Crystal; Symmetry; Case; Theory; Remark; Result
4H-SiC; P63mc; P on C's site next to a vacancy of C, 4H polytype, charge 0, spin 1/2, on the hexagonal site of C and the quasi-cubic site of C, about Cs symmetry; PBEsol on HSE06 geometries; this charge is never the stable one; "net spin on all the C atoms 0.34 electrons; net spin on all the P atoms 0.01 electrons; net spin on all the Si atoms 0.65 electrons"
diamond cubic Si; Fd-3m; interstitial C next to interstitial N, charge 0, spin 1/2, about Cs symmetry; DD-PBE0 on HSE06 geometries; -; "net spin on all the C atoms 0.49 electrons; net spin on all the N atoms 0.00 electrons; net spin on all the Si atoms 0.51 electrons"
sinoite (disilicon dinitride oxide); -; complex of an O-site vacancy and a C dopant on a N site, charge +2, spin 1/2, about C1 symmetry; PBEsol on HSE06 geometries; -; "net spin on all the C atoms 0.73 electrons; net spin on all the N atoms 0.13 electrons; net spin on all the O atoms 0.08 electrons; net spin on all the Si atoms 0.06 electrons"
β-silicon nitride; -; complex of a Ge dopant on a Si site and a C dopant on a N site, charge 0, spin 1/2, on the N site with 3 Si at a mean 1.73 Å, about Cs symmetry; HSE06 hybrid DFT; -; "net spin on all the C atoms 0.74 electrons; net spin on all the Ge atoms 0.01 electrons; net spin on all the N atoms 0.21 electrons; net spin on all the Si atoms 0.04 electrons"
quartz (silica); P3_221; complex of a Sn dopant on a Si site and a C dopant on a Si site, charge +1, spin 1/2, about C1 symmetry; r2SCAN on HSE06 geometries; -; "net spin on all the C atoms 0.00 electrons; net spin on all the O atoms 1.01 electrons; net spin on all the Si atoms -0.01 electrons; net spin on all the Sn atoms 0.00 electrons"
HfO2; Pca21; C on O's site, charge +1, spin 1/2, on the O site with 4 Hf at a mean 2.18 Å, about C1 symmetry; DD-PBE0 on HSE06 geometries; the electron may be partly the host's own; "net spin on all the C atoms 0.64 electrons; net spin on all the Hf atoms 0.11 electrons; net spin on all the O atoms 0.25 electrons"
diamond (carbon); -; substitutional Ti impurity, charge -1, spin 1/2, about D2d symmetry; r2SCAN on HSE06 geometries; -; "net spin on all the C atoms 0.35 electrons; net spin on all the Ti atoms 0.66 electrons"
beta-gallium oxide; -; complex of a N dopant on an O site and a C dopant on an O site, charge 0, spin 1/2, on the O site with 3 Ga at a mean 1.87 Å and the O site with 3 Ga at a mean 1.87 Å, about Cs symmetry; HSE06 hybrid DFT; this charge is never the stable one; "net spin on all the C atoms 0.50 electrons; net spin on all the Ga atoms 0.20 electrons; net spin on all the N atoms 0.14 electrons; net spin on all the O atoms 0.16 electrons"
m-zirconia; -; C dopant on an O site, charge +3, spin 1/2, on the O site with 3 Zr at a mean 2.09 Å, about C1 symmetry; PBEsol on HSE06 geometries; -; "net spin on all the C atoms 0.46 electrons; net spin on all the O atoms 0.32 electrons; net spin on all the Zr atoms 0.22 electrons"
zinc-blende SiGe; F-43m; interstitial C, an ordered alloy, charge +1, spin 1/2, about C2v symmetry; DD-PBE0 on HSE06 geometries; sensitive to the k-mesh; "net spin on all the C atoms 0.44 electrons; net spin on all the Ge atoms 0.30 electrons; net spin on all the Si atoms 0.26 electrons"